Within r²SCAN+rVV10, the band of the twist of CH2 bonded to two C (mixed with the rock of CH2 bonded to C and N; the lower in wavenumber of 2 such; one mode per cell) at the reacting site after the step O-H* + SiMe3(NC4H8) → O-SiMe2(NC4H8)* + CH4 on α-cristobalite SiO2(101) with a single-silanol density of 4.9 nm⁻² (1.6 nm² surface cell) (remark: the product may have lower forms) is found to have a share of the named motion in the band of 34 %.